Cu (space group Fm-3m, cubic), N(i), most stable site, N next to 6 Cu; DFT-r2SCAN; lowest of the three local vibrational mode energies of N (host atoms fixed): 64 meV; N LVM energy (middle of 3 modes, fixed host): 64 meV; energy of the highest of the three local vibrational modes of N in a frozen host lattice: 64 meV
Co (space group Fm-3m, cubic), interstitial N (N(i)) diffusion, ferromagnetic, at the highest saddle for diffusion in three dimensions, N next to 4 Co; RPBE; lower vibrational energy ħω of N perpendicular to the migration path (host atoms fixed): 83 meV; higher N vibrational frequency ħω normal to the jump path in a rigid host lattice: 84 meV